DFT results

formula; system; theory; remark; initial-state ΔBE(Hf 4f) due to the defect (single atom, lower ΔBE of 2 site types 2.1 Å from defect center) [eV]; defect-induced Hf 4f BE shift without final-state effects (one atom 2.1 Å from the defect center, higher signed value of the 2 site types there) [eV]; defect-induced initial-state O 1s CLS of a single atom at 2.5 Å from the centre of the defect [eV]; defect-induced ΔE_B(O 1s) (initial state, averaged over 2 atoms 2.6 Å from the defect center) [eV]; defect-induced initial-state O 1s CLS of a single atom at 2.7 Å from the centre of the defect [eV]; defect-induced initial-state O 1s CLS of a single atom at 2.9 Å from the centre of the defect [eV]
non-crystalline HfO2 on top of a single WSe2 monolayer; "O dangling bond (backed by two Hf) with F in place of the O (charge 0; 1.4 Å into the amorphous HfO2 from the interface; nearest its centre are F at 0.0 Å, Hf at 2.1 Å and Hf at 2.1 Å) in a stack"; PBEsol on HSE06+D3(BJ) geometries; "atoms' shifts narrowly missed their lab check; one small model of the interface"; 0.12; 0.23; -0.05; -0.04; 0.07; 0.06